{"formula": "AlGaSiO5", "sg": "P-1, triclinic", "case": "gap: G0W0, wavelength: 589, thickness: 500", "xc": "r2SCAN with independent particles and G0W0's gap", "spread of the onset of absorption between polarisations [eV]": 0.21, "absorption coefficient at 589 nm [per μm]": 0.00, "electronic permittivity by independent particles": 2.82, "Abbe number": 98.5}